{"formula": "YAl3N4", "sg": "Cm, no. 8", "case": "interstitial Cl atom, ordered phase of the alloy", "xc": "hybrid DFT (HSE06)", "remark": "this charge state isn't settled", "nearest-neighbour distance dNN of Cl (neighbour: N), charge +1 [Å]": 1.69, "nearest-neighbour distance dNN of Cl (neighbour: N), charge 0 [Å]": 2.21, "nearest-neighbour distance dNN of Cl (neighbour: Al), charge -1 [Å]": 2.31}
{"formula": "Ta3N5", "sg": "Cmcm", "case": "interstitial Cl", "xc": "DD-RSH-CAM", "nearest-neighbour distance dNN of Cl (neighbour: N), charge +1 [Å]": 1.83, "nearest-neighbour distance dNN of Cl (neighbour: Ta), charge -1 [Å]": 2.49}
{"formula": "wurtzite InN", "sg": "P63mc, no. 186", "case": "interstitial Cl atom", "xc": "DD-RSH-CAM", "nearest-neighbour distance dNN of Cl (neighbour: N), charge +1 [Å]": 1.74}